Calculated properties

formula & space group & system & theory & remark & result \\
\hline
hexagonal La2O3 & No. 164 & N atom occupying an O lattice site, total spin moment of 0 μB in the +1 charge state and 1 μB in the 0 charge state, with a metastable structure in the 0 charge state & HSE & one charge is never the lowest (negative U); such energies were too low in their lab check & Franck-Condon photoionization energy for electron release from charge 0 2.02 eV \\
HfZrO4 & No. 7 & vacancy on the O sublattice adjacent to a vacancy on the Zr sublattice, O site, 2 Hf + 1 Zr neighbours at a mean 2.11 Å, net moment 0 μB at charge +2 and 1 μB at charge +1, metastable form at charge +2 & DD-r²SCAN & a lower electronic state was found; the host also self-traps holes; such values missed their lab check & vertical excitation energy from the VBM to the defect level, initial charge state +2 5.53 eV \\